Task: estimate the r2SCAN+rVV10 result for AgHgI3 (Cc) (no spin).
Answer: formation energy -0.29 eV/atom

Task: estimate the r2SCAN+rVV10 result for Zr2NS (P-3m1, #164).
Answer: formation energy -1.77 eV/atom

Q: What does r2SCAN meta-GGA give for Cs2FeGeSe4 (C2, #5)?
A: The formation energy is -0.90 eV/atom.

Q: What does r2SCAN meta-GGA give for Hf2Co2SbAs (P-4m2, #115)?
A: The formation energy is -0.72 eV/atom.

Task: estimate the r2SCAN meta-GGA result for La4Y2OsCd2 (Immm, #71).
Answer: formation energy -0.21 eV/atom

Q: What does r2SCAN meta-GGA give for Mg2MoN3 (Cmcm, #63)?
A: The formation energy is -0.89 eV/atom.

Q: What does r2SCAN meta-GGA give for AlBN2 (Pna2_1, #33)?
A: The formation energy is -1.27 eV/atom.

Q: What does DFT (PBE) give for CsB2F7 (P-42_1m, #113)?
A: The formation energy is -2.95 eV/atom.